Computed values

r2SCAN+rVV10 run on gallium antimonide, substitutional Co on the Ga site (CoGa) finished: nearest-neighbour Co–Sb distance, charge state 0 = 2.51 angstrom, magnitude of the Co displacement from its lattice site for defect charge 0 = 0.09 angstrom, nearest-neighbour Co–Sb distance, charge state -1 = 2.53 angstrom, magnitude of the Co displacement from its lattice site for defect charge -1 = 0.08 angstrom